According to SevenNet-0 (machine-learned potential), the sodium bismuth hafnium oxide NaBiHf₂O₆ [R3] has a heat of formation of -2.74 eV per atom.
At the DFT (PBEsol) level, Sn5Se3Te2 [Immm] (on the lattice of Pb5Se3Te2) shows a theoretical VBM–CBM gap of 0.00 eV.
When V3B2 (P4/mbm) is measured, the formation enthalpy is -72.6 kcal/mol (298 K). At the SOGGA level, the vanadium boride V₃B₂ [P4/mbm] shows a heat of formation of -0.81 eV per atom.
According to r2SCAN meta-GGA, MgScCu₄ intermetallic [F4̄3m] has a mean density of states in a window of roughly ±0.2 eV centred on EF of 0.488 states/eV per atom, a direction-averaged Drude plasma frequency of 4.830 eV and an orientation-averaged ρλ product of 11.76 10⁻¹⁶ Ω m².
At the rVV10 level, Br2 Cl2 In2 Sr1 [C2/m] (remark: doubtful) shows a hole conductivity effective mass (directional harmonic mean) of 1.065 mₑ.
At the DFT (PBEsol) level, NbAlW₁₀ intermetallic [P1̄] shows an average volume per atom of 15.7 Å3/atom.
According to HSE06 hybrid DFT, Ag1 Cu1 Hg1 S4 Si1 [I4̄] has an average volume per atom of 21.0 Å3/atom.
At the rSCAN level, Al2 As2 In1 P1 [Pm] (remark: doubtful: it includes the strain energy of another functional's geometry) shows a heat of formation of -0.57 eV per atom.